Computed values

potassium sodium zirconium oxide KNaZr2O6 (Cm) by rev-vdW-DF2 → average volume per atom 14.1 Å³/atom
zirconium tin carbide MAX phase by AM05 → D(E) averaged from about 0.2 eV below to about 0.2 eV above E_F 0.393 states/eV per atom
intermetallic LuSc4 (I4/mmm) by r2SCAN → polycrystalline transverse sound velocity 2.003 km/s, elastic-constant Debye temperature T_D 226.2 K
yttrium indium fluoride YInF4 (C2/c), in the ScInF4 lattice by DD-RSH-CAM → calculated E_gap 4.02 eV
intermetallic W2PtIr (Amm2) by vdW-DF3-opt2 → D(E) averaged from about 0.2 eV below to about 0.2 eV above E_F 0.755 states/eV per atom
iridium tungsten oxide Ir3WO8 (Immm) by PBEsol (remark: doubtful: the cell and its end members may not have kept one structure) → alloy formation enthalpy from the P42/mnm parent compounds IrO2 and WO2 -6.064 meV per atom
intermetallic Ni2PtCo (P4/mmm) by PBEsol → C12 182.6 GPa, C13 191.6 GPa, C33 336.8 GPa, C44 154.7 GPa, largest local magnetic moment (spin contribution) 1.834 μB, Poisson's ratio (Hill) 0.294
magnesium tin mercury sulfide MgSn2HgS4 (P2/m) by PBEsol → ΔE_f -0.58 eV/atom